Within rev-vdW-DF2, ordered In0.25Ga0.25Al0.5P0.75As0.25 (Cm) is found to have a ΔH_mix relative to In2Al2P3As (Fmm2) and Ga2Al2P3As (Fmm2) of -0.254 meV per atom.